{"compound": "amorphous SiO2 surface bearing 4.1 OH groups per nm²", "system": "reaction Ru(dmbd)(CO)3 → Ru(dmbd)(CO)2* + CO (Ru(dmbd)(CO)3 = tricarbonyl(2,3-dimethylbutadiene)ruthenium) at a full inhibitor layer of (dimethylamino)trimethylsilane (bound by SiMe3(NMe2) + H* → SiC3H9* + C2H7N; 2.8 per nm²), less one molecule per cell,, 1.45 nm² surface unit cell", "method": "optB88-vdW//r2SCAN+rVV10", "remark": "not checked against measurements; from a constrained structure, not a true saddle; one patch of a glass that a learned potential made; the constraint may raise the top; the slab has a lower form; the true top may be higher", "transition-state level, with the zero of energy at the separated reactants [eV]": 1.94, "barrier height measured from the adsorbed state [eV]": 2.80}